Calculated properties

We ran HSE06 + spin-orbit coupling on p-type carriers in 6H-CdI2 (P-3m1) and found that its Seebeck coefficient at 300 K (doping 1e+18 per cm³) is 514 μV/K, its Seebeck coefficient at 300 K (doping 1e+19 per cm³) is 323 μV/K, its Seebeck coefficient at 300 K (doping 1e+20 per cm³) is 181 μV/K and its Seebeck coefficient at 300 K (doping 1e+21 per cm³) is 90 μV/K. We ran r²SCAN on Sc4Ni2Ir (R-3m) and found that its field gradient Vzz (Ir) is 1.21 ×10²¹ V/m² and its field gradient's asymmetry (Ir) is 0.00.